Computed values

According to PBEsol, the band of the C-C stretch of CH3 bonded to C (mixed with the rock of CH3 bonded to C; the 2nd highest in wavenumber of 3 such; one mode per cell) at the reacting site after the step O-H* + Mo(NtBu)2(NMe2)2 → O-Mo(NtBu)2(NMe2)* + HNMe2 on hydroxylated (101) face of α-cristobalite SiO₂ with 4.9 OH nm⁻² present as single silanols (1.6 nm² per periodic cell) (remark: such values missed their lab check in r2SCAN+rVV10; the product may have lower forms) has a harmonic wavenumber of 894 1/cm.